First-principles data

At the r2SCAN+rVV10 level, potassium barium telluride (K2Ba2Te3) (#129) shows a ρ of 4.21 g/cm³, a formation energy ΔEcp relative to the most competing phases of 51 meV/atom and a cohesion energy of 3.65 eV atom⁻¹.